Computed values

When orthorhombic SnZnCdO4 (No. 51) (-3% uniaxial deformation along [001]) is calculated with DFT (PBEsol), the volume is 13 Å3/atom.